DFT results

Calculations on La4Rh7Bi6 [Im-3m, No. 229] with r²SCAN yield an intraband plasma frequency Ωp of 2.5 eV, a root-mean-square Fermi velocity of 0.31 ×10⁶ m/s, a D(EF) including both spins of 0.57 per eV per atom, an EPC constant λ of 0.53, a transport electron-phonon coupling constant of 0.54 and a phonon energy at 50% of the integrated transport EPC strength λtr of 8.4 meV. With PBEsol + spin-orbit coupling, we obtain for YIrAl5 [P4/mmm, No. 123] an intraband plasma frequency Ωp of 4.6 eV, a root-mean-square Fermi velocity of 0.75 ×10⁶ m/s, a D(EF) including both spins of 0.25 per eV per atom, an EPC constant λ of 0.25, a transport electron-phonon coupling constant of 0.25 and a phonon energy at 50% of the integrated transport EPC strength λtr of 20 meV. Calculations on BaCu2As2 [I4/mmm, No. 139] with r²SCAN yield an intraband plasma frequency Ωp of 4.3 eV, a root-mean-square Fermi velocity of 0.53 ×10⁶ m/s, a D(EF) including both spins of 0.52 per eV per atom, an EPC constant λ of 1.19, a transport electron-phonon coupling constant of 0.92 and a phonon energy at 50% of the integrated transport EPC strength λtr of 6.6 meV. Calculations on Hf5MnZn4 [P4/mmm, No. 123] with PBEsol + spin-orbit coupling yield an intraband plasma frequency Ωp of 2.2 eV, a root-mean-square Fermi velocity of 0.32 ×10⁶ m/s, a logarithmic average phonon frequency ω_log of 14 meV, a root-mean-square phonon energy ħω_2 weighted by electron–phonon coupling of 18 meV, an electron-phonon coupling constant λ times mean square phonon energy of 55 meV² and a phonon energy at which the cumulative electron-phonon coupling λ(ω) reaches half its total of 15 meV. With PBEsol, we obtain for VAu4 [I4/m] a plasma frequency per spin channel of 1.7 eV, a DOS at EF per spin channel of 0.48 per eV per atom, an electron–phonon coupling constant λ for each spin channel of 0.23 and a λtr (each spin) of 0.26. With r²SCAN, we obtain for Sc4GeTe3 [Cmmm, No. 65] an intraband plasma frequency Ωp of 3.2 eV, a root-mean-square Fermi velocity of 0.44 ×10⁶ m/s, a logarithmic average phonon frequency ω_log of 17 meV, a root-mean-square phonon energy ħω_2 weighted by electron–phonon coupling of 20 meV, an electron-phonon coupling constant λ times mean square phonon energy of 110 meV² and a phonon energy at which the cumulative electron-phonon coupling λ(ω) reaches half its total of 20 meV. With r²SCAN, we obtain for MgZrBi [P4/nmm, No. 129] an ωp (E ∥ a) of 3.5 eV and a c-axis plasma frequency of 0.62 eV. With r²SCAN, we obtain for NiCuAuZn [Pmmm, No. 47] an intraband plasma frequency Ωp of 5.4 eV, a root-mean-square Fermi velocity of 0.79 ×10⁶ m/s, a logarithmic average phonon frequency ω_log of 14 meV, a root-mean-square phonon energy ħω_2 weighted by electron–phonon coupling of 16 meV, an electron-phonon coupling constant λ times mean square phonon energy of 36 meV² and a phonon energy at which the cumulative electron-phonon coupling λ(ω) reaches half its total of 14 meV.